PBEsol+DMFT gives NiAu$_{2}$Cr in No. 119 (ε_[110] = -1.2%, uniaxial) a largest lasting magnetic moment of any d shell in the paramagnetic regime of 4.118 μB and a max. d-shell μ$_{inst}$ of 4.239 μB.